dissociative electron capture by gaseous CHF=CH to yield CHFC and H⁻, parent molecule: 2-fluorovinyl radical
functional: B2GP-PLYP-D3(BJ)//ωB97X-D3(BJ)
remark: not checked against measurements
thermodynamic threshold (T = 0 K): 3.57 eV

AlH$_{3}$Br on Al-terminated gamma-TiAl(110)
functional: RPBE//rev-vdW-DF2
remark: the same calculation in rev-vdW-DF2 missed its lab check; a bond is so stretched that an adsorbate may be little more than its pieces; some starts fell apart, so it may be short-lived
E$_{form}$ (ref. Al(s), HBr(g), H$_{2}$(g)): -2.01 eV

the gas-phase dissociation MoO2Cl2 → MoOCl2 + O
functional: B2GP-PLYP-D3(BJ)//ωB97X-D3(BJ)
remark: not checked against measurements
D_0: 6.41 eV

(100) AlCu surface (C2/m), outer planes as cut: Cu/Cu/Al/Al at depths of 0.0/0.2/1.0/1.3 Å, axes: 12.1 × 4.1 × 6.9 Å
functional: rev-vdW-DF2
remark: not checked against measurements
E$_{surf}$ (at mid-range chemical potentials): 2.03 J/m²
E$_{surf}$ (Al-poor limit): 1.98 J/m²
E$_{surf}$ (Al-rich limit): 2.09 J/m²

amorphous InGaZnO$_{4}$ (a-InGaZnO$_{4}$), O atom (bonded to 1 In, 2 Ga and 1 Zn; 3.15 Å from the defect) at an O vacancy holding one H (charge +1; as H on metal; the missing O was bonded to 2 In and 1 Ga; nearest metals Ga at 1.9 Å, In at 2.1 Å, In at 2.7 Å, In at 3.5 Å and In at 3.6 Å)
functional: HSE06 on r2SCAN geometries
remark: such values missed their lab check; a learned potential made the glass
¹⁷O QCC (C_Q): 4.30 MHz

clean amorphous HfO$_{2}$ surface, etch step *HfBr2 + HBr(g) → *HfBr2-Br + H (on 1 O) (HBr splitting its H-Br bond; once the site has reacted with 2 HBr), A = 1.19 nm² per surface cell
functional: RPBE//r2SCAN+rVV10
remark: not checked against measurements; a barrierless path may exist; a higher saddle may lie on the way; one patch of a glass that a learned potential made; other bonds change too; the product isn't quite the equation's
E$_{a}$,rev: 1.19 eV

(10-14)[1-210] symmetric tilt grain boundary in AlB2-type TiB2
functional: LAK + Landauer transport
remark: the same calculation in r2SCAN missed its lab check on pure metals' clean boundaries
AR: 4.90 fΩ m²
R̄: 60.4 %
Landauer conductance per unit area: 0.1232 ×10¹⁵ S/m²

reaction [Ru(H$_{2}$O)$_{6}$]³⁺ + C$_{10}$H$_{8}$N$_{2}$ ⇌ [Ru(C$_{10}$H$_{8}$N$_{2}$)(H$_{2}$O)$_{4}$]³⁺ + 2 H$_{2}$O in aqueous solution, ligand, in any protonation state: 2,2′-bipyridine
functional: PBE0-D3(BJ)/SMD//B3LYP-D4 with 12 explicit outer waters
remark: the same calculation in ωB97M-V/SMD missed its lab check; the method's mean absolute error on like measurements is 2.2 log units
lg K for complex formation at 25 °C: 20.6